Simulation summary

gas-phase reaction GeH3(NiPr2) → GeH2 + HNiPr2; PBE0-D3(BJ) (remark: not checked against measurements); enthalpy of activation, ΔH‡, at T = 298 K for one step: 200.7 kJ mol⁻¹; ΔS^‡ for one step at 298 K, 1 bar: -4 J/(mol K)
gas-phase reaction Al(acac)3 + H2O → Al(OH)(acac)2 + Hacac, acac: acetylacetonato; ωB97M(2)//ωB97M-V (remark: not checked against measurements; the barrier from the reactants' complex may be much higher); enthalpy of activation, ΔH‡, at T = 298 K for a single step, with separated reactants as the zero of enthalpy: 87.8 kJ mol⁻¹
homogeneous gas-phase protolytic reaction between SnCl4 and HCOOH producing Sn(HCOO)Cl3 and HCl; CCSD(T)//ωB97X-D3(BJ) (remark: the same calculation in ωB97M-V missed its lab check on activation energies; its basis overbinds saddles with such heavy atoms, so the barrier is probably too low); activation enthalpy ΔH‡ at 298 K for the singlet pathway from isolated reactants: 43.9 kJ mol⁻¹
gas-phase reaction TeHCl → Te + HCl; CCSD(T)//PBE0-D3(BJ) (remark: not checked against measurements; the products need a change of spin); enthalpy of activation, ΔH‡, at T = 298 K for one step: 159.6 kJ mol⁻¹